Calculated properties

BaAg2GeSe3S (space group Cm, monoclinic), (010) plane strained biaxially by -0.75% by r2SCAN meta-GGA → atomic volume 25.9 Å³/atom